Simulation summary

## Mo1 W1 (space group C2/m), on the lattice of TaMo
r2SCAN results
density of states N(E) averaged over approximately EF ± 0.2 eV: 0.492 states/eV per atom
direction-averaged Drude plasma frequency: 7.155 eV
ρ × λ (directional average): 8.423 10⁻¹⁶ Ω m²